formula	symmetry	system	functional	remark	calculated band gap [eV]	experiment
tetragonal intermetallic Nb$_3$Cu$_2$	#139	-	HISS	-	0.00	-
hexagonal LuNbN$_2$ (lutetium niobium nitride)	#194	-	HSE06	-	0.51	-
monoclinic Ta$_6$C$_5$ (tantalum carbide)	#12	-1% biaxial strain in the (001) plane	HSE06	-	0.00	-
hexagonal intermetallic HfAgGa	#187	on the lattice of HfPdGa	HSE06	-	0.00	-
orthorhombic intermetallic VWRhAu	#47	-	PBEsol	-	0.00	-
K2HgSe2	I4/mmm	-	GW (G0W0 from PBE)	-	3.26	-
trigonal RbPbSbCl$_6$	#149	at 1 GPa	HSE06	-	3.79	-
beta-SrCN$_2$	-	-	r2SCAN	-	3.55	-
antiperovskite ZnCo$_3$N	-	-	HSE06	-	0.00	-
tetragonal BaCd$_2$AgGe (barium cadmium silver germanide)	#107	-	HSE06	-	0.00	-
KAs4O6Br	P6/mmm	on the lattice of KAs4O6Cl	r2SCAN0	-	5.33	-
P2Se	P21/m	-	revM11	-	4.33	-
cubic Fr$_2$PdH$_6$ (francium palladium hydride)	#225	at 2 GPa	PBEsol	-	3.15	-
orthorhombic ordered Mg$_{0.25}$Zn$_{0.75}$S$_{0.75}$Se$_{0.25}$	#38	-	MGGAC	-	3.18	-
monoclinic SrPb$_5$Te$_6$ (strontium lead telluride)	#12	-	TASK	-	1.99	-
PbMg2CdTeSSe2	P1	-	DD-r2SCANH+SOC	-	2.49	-
orthorhombic intermetallic ScMgAl	#74	-	HISS	-	0.00	-
rhombohedral H$_4$SnNCl$_3$	#146	at 4.5 GPa	HSE06+D3	-	1.10	-
Y4Si3Ge	Cm	-	PBEsol	-	0.00	-
rhombohedral Mo$_2$N (molybdenum nitride)	#166	at 2 GPa	HSE06	-	0.00	Mo2N (phase not stated) at ambient pressure: band gap 0 eV (a metal, no gap)
monoclinic CdInGaSe$_2$Te$_2$	#5	-	TASK	-	2.07	-
monoclinic SnBr$_2$ (tin bromide)	#12	+1.5% uniaxial strain along [100]	DD-PBE0+SOC	-	2.67	unstrained SnBr2 (Pnma): band gap 3.4 eV
rhombohedral intermetallic TaMo$_6$	#166	-2% biaxial strain in the (0001) plane	r2SCAN	-	0.00	-
Al4NP2Bi	P-4m2	on the lattice of Al4NP2Sb	LDA	-	0.00	-
cubic Ba$_2$ZrGeO$_6$	#225	on the lattice of Ba2ZrSnO6	HSE06	-	4.57	-
orthorhombic Li$_2$Na$_2$HfTe$_4$ (lithium sodium hafnium telluride)	#21	-	HISS	-	3.66	-
rhombohedral Y$_3$S$_2$ (yttrium sulfide)	#166	-	PBEsol	-	0.00	-
alpha′-Ga$_2$S$_3$	#9	-1.5% uniaxial strain along [010]	HSE06	-	2.92	unstrained Ga2S3 (Cc): band gap 3.2 eV
In2AlSbAs2	P3m1	-	sX-LDA	-	0.00	-
1T-ZrTe$_2$	#164	+3% uniaxial strain along [11-20]	HSE06+D3(BJ)	-	0.00	-
monoclinic HgMoO$_4$ (mercury molybdenum oxide)	#15	+2.4% biaxial strain in the (100) plane, other dimensions held	vdW-DF3-opt1	-	2.09	-
SnPbS2	Pm	-	HSE06	doubtful: the cells may differ in a second way, such as a distortion that only some of them made, so their differences needn't come from the stated change	0.99	SnPbS2 (Pnma): optical gap 1.05 eV